Calculated properties

hexagonal germanium carbide (space group P6$_3$/mmc, #194), P63/mmc starting geometry by r2SCAN meta-GGA (remark: doubtful: it includes the strain energy of another functional's geometry) → E$_f$ 0.83 eV/atom